CdSiAs2 (Pmn21) was studied in hybrid DFT (HSE06), where its density of states within about 0.4 eV of the Fermi level equals 0.076 states/eV per atom.
Within DFT (r2SCAN), AgGdMg2 (I4/mmm) (under an applied pressure of 3 GPa) is found to have a density of states within about 0.4 eV of the Fermi level of 0.414 states/eV per atom and a largest spin moment on one atom of 7.046 μB.